NiAs-type barium oxide [P63/mmc], -1.6% [1-100] uniaxial strain; GGA-PBEsol (remark: doubtful); harmonic mean of the directional hole effective masses: 0.906 mₑ
AgAsO2 [C2], +1% [001] uniaxial strain; GGA-PBEsol; calculated E_gap: 2.3 eV
Cd3SeTe2 [P63mc]; PBE0@PBE; calculated min. direct gap: 1.605 eV
fluorite-type cobalt disilicide [Fm-3m], at 1.5 GPa; r²SCAN; calculated E_gap: 0.0 eV
PdNi intermetallic [R-3m], -0.5% [11-20] uniaxial strain; WC; density of states N(E) averaged over approximately E_F ± 0.2 eV: 1.672 states/eV per atom; average Fermi velocity: 2.760 10⁵ m/s; DOS spin polarization near E_F: -79.41 %; maximum site-projected spin moment: 0.811 μB
α2-Ti3Ga; r²SCAN; lattice parameter a: 5.685 Å; c-axis length: 4.617 Å; density: 5.483 g/cm^3; mean nearest-neighbor separation: 2.778 Å; shortest bond length from Ti to its first coordination sphere: 2.768 Å; distance from titanium to the furthest atom in its first coordination sphere: 2.916 Å; vs measured: a = 5.75 Å (Ni3Sn type)
Zn2SeTe [R3m]; GGA-PBEsol; frequency of the lowest Γ-point optical mode (negative values denote imaginary frequencies): 45.28 cm⁻¹
ZrNi4Zn intermetallic [F-43m], +1.6% [001] uniaxial strain; r²SCAN; density of states N(E) averaged over approximately E_F ± 0.2 eV: 0.588 states/eV per atom